DFT results

According to DFT (r2SCAN), tetragonal Ti4NiZn5 [P4/mmm, #123] has a d_NN(Ni–Zn) of 2.47 Å and a d_NN(Ti–Zn) of 2.76 Å.